Calculated properties

Calculations on Cu2O (Pn-3m, No. 224) with HSEsol yield a calculated minimum direct energy gap of 2.040 eV. Measurements on Cu2O (Pn-3m) find a band gap of 2.1 eV (direct).